According to LDA on r2SCAN+rVV10 geometries, an unsupported 6-cation-layer Hf₀.₅Zr₀.₅O₂ (001) slab cleaved from the monoclinic P21/c phase (Hf and Zr in alternate planes, 2×1 cell, bare, doped with 1 La for Hf and 1 F for O per 53 Å² cell, dopants in the second cation layer at the face with the lower vacuum level before doping) (remark: the same calculation in r2SCAN+rVV10 missed its lab check) has a segregation energy from the film's middle (negative if favorable) of -0.430 eV per La.